Computed values

[r2SCAN meta-GGA] HfN (Fm-3m), P migration by the interstitial mechanism, at rest P takes a site of N and pushes that atom out, at the highest saddle for diffusion in three dimensions, P next to 2 N and 2 Hf: nearest P–N separation = 1.89 Å, nearest P–Hf separation = 2.21 Å, separation of the phosphorus atom from the closest ideal P-neighboring nitrogen lattice site = 1.59 Å, P hop length = 3.32 Å